PdNa2P2O7 [C2/c, No. 15] by r2SCAN meta-GGA => mean Bader basin volume (Na) 8.4 Å³, mean Bader basin volume (Pd) 20.4 Å³, mean Bader basin volume (P) 2.8 Å³, mean Bader basin volume (O) 16.0 Å³
hexagonal GaTe [P63/mmc] by r²SCAN+rVV10 => mean Bader basin volume (Ga) 20.0 Å³, mean Bader basin volume (Te) 40.9 Å³
Cu3IrNi4 [P2/c, No. 13] by r2SCAN meta-GGA => mean Bader basin volume (Ni) 10.8 Å³, mean Bader basin volume (Ir) 16.5 Å³, mean Bader basin volume (Cu) 10.6 Å³
GeAsP [P1] by r²SCAN+rVV10 => mean Bader basin volume (Ge) 20.6 Å³, mean Bader basin volume (As) 24.1 Å³, mean Bader basin volume (P) 22.2 Å³
PdZr3S [Cmcm, No. 63] by r2SCAN meta-GGA => mean Bader basin volume (Zr) 16.8 Å³, mean Bader basin volume (Pd) 27.4 Å³, mean Bader basin volume (S) 21.0 Å³
GeS (germanium monosulfide) [Cmcm, No. 63] by r²SCAN+rVV10 => mean Bader basin volume (Ge) 17.1 Å³, mean Bader basin volume (S) 23.0 Å³
GaMn5Se8 [F-43m, No. 216] by r2SCAN meta-GGA => mean Bader basin volume (Mn) 12.2 Å³, mean Bader basin volume (Ga) 15.9 Å³, mean Bader basin volume (Se) 29.2 Å³
AlAgBr3Cl [P1, No. 1] by r²SCAN+rVV10 => mean Bader basin volume (Ag) 24.1 Å³, mean Bader basin volume (Al) 5.1 Å³, mean Bader basin volume (Br) 38.5 Å³, mean Bader basin volume (Cl) 33.3 Å³